First-principles data

orthorhombic Y₃Co in No. 63 (at a pressure of 6 GPa) was studied in DFT (PBEsol), where its cell volume per atom equals 22.5 Å3/atom.

Within DFT (PBEsol), monoclinic Co₂Pt₅Ni₃ in No. 12 (ε_biax = +1.6% in the (001) plane, all other strains zero) is found to have a mean density of states in a window of roughly ±0.2 eV centred on EF of 1.292 states/eV per atom, a spin polarization near EF of -59.19 %, a maximum local spin moment of 1.955 μB and an avg. in-plane stress (+ = tension) of 8.418 GPa.

Within MACE-MPA-0 (machine-learned potential), WNi3 in P21/m (remark: without LO-TO splitting) is found to have an ω_max(Γ) of 251 1/cm.

Within hybrid DFT (HSE06), a 2D slab of HfZrTi₂Se₈ (uniaxial strain of -0.5% in the sheet plane, transverse to the shortest primitive vector) is found to have an electron affinity χ of 5.18 eV.